DFT results

r2SCAN+rVV10//rev-vdW-DF2 gives an adlayer of atomic Br on Mo(321) (1.11 nm² cell) an average formation energy per adsorbate at a coverage of 8.1 nm⁻², relative to gas-phase Br₂ of -2.87 eV, an average formation energy per adsorbate at a coverage of 9.0 nm⁻², relative to gas-phase Br₂ of -2.69 eV and an average formation energy per adsorbate at a coverage of 10.8 nm⁻², relative to gas-phase Br₂ of -2.42 eV.